DFT-r2SCAN predicts that alpha-eucryptite (LiAlSiO4) (R3) (remark: signs depend on the cell's orientation) has an ionic contribution to the electro-optic coefficient r33 of 0.04 pm/V, an ionic contribution to the electro-optic coefficient r22 of -0.01 pm/V, an ionic contribution to the electro-optic coefficient r51 of -0.01 pm/V, an ionic contribution to the electro-optic coefficient r11 of -0.01 pm/V, an ionic contribution to the electro-optic coefficient r13 of -0.01 pm/V and an ionic contribution to the electro-optic coefficient r41 of 0.00 pm/V.